Computed values

DFT-HSE06 run on GaP, point defect Gaᵢ, charge 0, spin 1/2, about Cs symmetry, nucleus: P with 4 Ga at 2.30 to 2.38 Å, 2.3 Å from the atom with the most spin (remark: this charge is never the stable one; the state is in doubt; the isotropic part lacks core polarization) finished: ³¹P Fermi contact hyperfine constant = 141 MHz, axial hyperfine parameter b of phosphorus-31 (with A∥ = a + 2b) = 18.0 MHz